MACE-MPA-0 (machine-learned potential) gives CaMgTe$_{2}$ (R$\bar{3}$m) a bulk modulus of 41 GPa.